{"compound": "transition state of the gas-phase protolysis Rh(EtCp)(chd) + HCl → Rh(chd)Cl + EtCpH", "system": "singlet path; EtCpH: 1-ethylcyclopentadiene, chd: 1,3-cyclohexadiene", "method": "ωB97X-D3(BJ)", "Rh-C distance (breaking bond) [Å]": 2.22, "Rh-C Mayer bond order (breaking bond)": 1.55, "H-Cl distance (breaking bond) [Å]": 1.93, "H-Cl Mayer bond order (breaking bond)": 0.28, "Rh-Cl distance (forming bond) [Å]": 3.47, "Rh-Cl Mayer bond order (forming bond)": 0.12}